Computed values

Calculations on a Hf atom (bonded to 6 O at 2.05 to 2.42 Å and 1 N at 2.10 Å; bonded to the added N; 3.0 Å into the amorphous HfO2 from the electrode's outer plane) at N on O's site (1.3 Å outside the electrode's outer plane) in a stack of a-HfO2 between two W(110) contacts (6.2 extra O/nm²) with PBEsol ΔSCF on r2SCAN geometries (remark: atoms' shifts narrowly missed their lab check; one small model of the interface; the stack has a lower, rebuilt form; a final state screened by an electron from the metal, up to 1 eV under the poorly screened one; the oxide's binding energies are probably too high) yield an offset of the solid's Fermi-referenced Hf 4f binding energy from the vacuum-referenced Hf 4f ionization energy of gaseous HfF4 of -9.09 eV.